Computed values

- MnP₂Pd₇ (I4/mmm): r2SCAN average QTAIM charge of Mn 0.96 e, average QTAIM charge of Pd -0.15 e, average QTAIM charge of P 0.04 e
- Mo₈ScZr₃ (R3m): r2SCAN ΔHf -0.10 eV atom⁻¹
- Ag₂CuPd (F-43m): r2SCAN interband imaginary permittivity ε″ at 0.5 eV 53, interband imaginary permittivity ε″ at 0.75 eV 14, interband imaginary permittivity ε″ at 1 eV 6.8, interband imaginary permittivity ε″ at 1.25 eV 7.7, interband imaginary permittivity ε″ at 1.5 eV 11, interband imaginary permittivity ε″ at 2 eV 11
- RhSr₆Zn (Amm2): r2SCAN average QTAIM charge of Sr 0.46 e, average QTAIM charge of Rh -1.92 e, average QTAIM charge of Zn -0.85 e